Calculated properties

When a Zn atom (bonded to 4 O; 3.40 Å from the defect) at an O vacancy (charge +2; the missing O was bonded to 1 In, 1 Ga and 1 Zn; nearest metals In at 2.6 Å, Zn at 2.9 Å and Zn at 3.4 Å) in low-density amorphous InGaZnO₄ (5.24 g/cm³) is calculated with r²SCAN (remark: not checked against measurements; a learned potential made the glass; includes a lasting rearrangement of the glass; without the cell's charged background, about 0.2 eV higher per unit of positive charge; with the core hole its sign may differ), the initial-state Zn 1s binding-energy shift (relative to its element's mean in the defect-free film) is 0.12 eV and the initial-state Zn 1s binding-energy shift (relative to the same atom without the defect) is 0.21 eV.